Computed values

MgSn3O4 (P4mm) by revTPSS => hole effective mass (harmonic mean over directions) 0.843 m₀
silver gallium sulfide AgGaS₂ (R-3m, #166), shear strain of +0.75% between the [11-20] and [1-100] directions by PBEsol+D3 (remark: doubtful) => hole effective mass (harmonic mean over directions) 0.574 m₀
tetragonal CsAuBr3 perovskite (I4/mmm), -0.8% biaxial strain in the (001) plane by revTPSS => hole effective mass (harmonic mean over directions) 0.166 m₀, ΔE vs. the undeformed cell 0.599 meV atom⁻¹, direction-averaged in-plane stress σip (positive for tension) -0.319 GPa
Na₃BrI₂ (Cm, #8), P1 ordering by DFT (PBEsol) (remark: doubtful) => hole effective mass (harmonic mean over directions) 1.367 m₀
magnesium cadmium mercury sulfide MgCd₂Hg₂S₅ (R3m, #160) by EV93 => hole effective mass (harmonic mean over directions) 0.364 m₀
CsGeTaS₅ (P-1, #2), +2.4% equibiaxial strain in (001) by r2SCAN meta-GGA (remark: doubtful) => hole effective mass (harmonic mean over directions) 2.871 m₀
Bi₂SO₅ (P1, #1), under an applied pressure of 5 GPa by r2SCAN meta-GGA => hole effective mass (harmonic mean over directions) 1.521 m₀
strontium scandium oxide Sr₃Sc₂O₆ (I4/mmm, #139) by optB88-vdW => hole effective mass (harmonic mean over directions) 1.284 m₀